1. PdPtSn4 [No. 123]: MACE-MPA-0 (machine-learned potential) (remark: without LO-TO splitting) highest-frequency Γ mode without LO–TO splitting 145 cm⁻¹
2. γ′-Pt3Al, -0.75% uniaxial strain along [111]: HSE06 (remark: without LO-TO splitting) highest-frequency Γ mode without LO–TO splitting 221 cm⁻¹
3. ScZnIn [No. 216]: PBEsol (remark: without LO-TO splitting) highest-frequency Γ mode without LO–TO splitting 226 cm⁻¹
4. ordered Cd0.5Hg0.5S0.5Te0.5 [No. 25]: PET-OMAD-S (machine-learned potential) (remark: without LO-TO splitting) highest-frequency Γ mode without LO–TO splitting 239 cm⁻¹
5. chalcopyrite NaPN2 [I-42d]: r2SCAN (remark: without LO-TO splitting) highest-frequency Γ mode without LO–TO splitting 1110 cm⁻¹
6. ordered MgS0.5Se0.5 [No. 115], +0.5% biaxial strain in the (100) plane: r2SCAN (remark: without LO-TO splitting) highest-frequency Γ mode without LO–TO splitting 333 cm⁻¹
7. SrGa3Al [No. 107]: PET-OMAD-S (machine-learned potential) (remark: without LO-TO splitting) highest-frequency Γ mode without LO–TO splitting 306 cm⁻¹
8. Cu2O [No. 224], +1% biaxial strain in the (110) plane: r2SCAN (remark: without LO-TO splitting) highest-frequency Γ mode without LO–TO splitting 647 cm⁻¹ [experimental value: unstrained Cu2O (Pn-3m): highest zone-centre phonon = 79 meV (Γ4- (Γ15-) mode)]
9. HfAu [No. 129]: PET-OMAD-S (machine-learned potential) (remark: without LO-TO splitting) highest-frequency Γ mode without LO–TO splitting 152 cm⁻¹
10. HfNi2Ga [Fm-3m]: LDA (remark: without LO-TO splitting) highest-frequency Γ mode without LO–TO splitting 201 cm⁻¹
11. hexagonal WC, -3% biaxial strain in the (11-20) plane: HSE06 (remark: without LO-TO splitting) highest-frequency Γ mode without LO–TO splitting 700 cm⁻¹
12. hcp Co [P63/mmc]: HSEsol (remark: doubtful: the result may have an error that comes from the set-up or the analysis; without LO-TO splitting) highest-frequency Γ mode without LO–TO splitting 102 cm⁻¹
13. NaBaTeF [No. 129]: r2SCAN (remark: without LO-TO splitting) highest-frequency Γ mode without LO–TO splitting 263 cm⁻¹
14. ordered Cd0.75Zn0.25S0.5Te0.5 [No. 156], at 3 GPa: r2SCAN (remark: without LO-TO splitting) highest-frequency Γ mode without LO–TO splitting 324 cm⁻¹
15. In3GaAs4 [P-4m2]: HSE06 (remark: without LO-TO splitting) highest-frequency Γ mode without LO–TO splitting 250 cm⁻¹
16. Sn2HfS2Se4 [No. 156]: rVV10 (remark: without LO-TO splitting) highest-frequency Γ mode without LO–TO splitting 296 cm⁻¹
17. YCo2Ge2 [No. 139], -1.5% biaxial strain in the (001) plane: HSE06 (remark: without LO-TO splitting) highest-frequency Γ mode without LO–TO splitting 332 cm⁻¹
18. BaOsO3 [No. 221], at 12 GPa: HSE06 (remark: without LO-TO splitting) highest-frequency Γ mode without LO–TO splitting 671 cm⁻¹
19. RbNbSe3 [No. 36], +2% biaxial strain in the (001) plane: r2SCAN (remark: without LO-TO splitting) highest-frequency Γ mode without LO–TO splitting 325 cm⁻¹
20. ε1-Cu3Ge [Pmmn], -1.5% uniaxial strain along [001], other dimensions held: r2SCAN (remark: without LO-TO splitting) highest-frequency Γ mode without LO–TO splitting 246 cm⁻¹
21. MgIn2S4 [I-42m]: PET-OMat-S+D3(BJ) (machine-learned potential) (remark: without LO-TO splitting) highest-frequency Γ mode without LO–TO splitting 347 cm⁻¹
22. Cu3Au-type TiIr3: PBEsol (remark: without LO-TO splitting) highest-frequency Γ mode without LO–TO splitting 217 cm⁻¹
23. Sr2SiO4 [No. 70]: PBE0+SOC (remark: without LO-TO splitting) highest-frequency Γ mode without LO–TO splitting 907 cm⁻¹
24. AlSiTe [R-3m]: rVV10 (remark: without LO-TO splitting) highest-frequency Γ mode without LO–TO splitting 466 cm⁻¹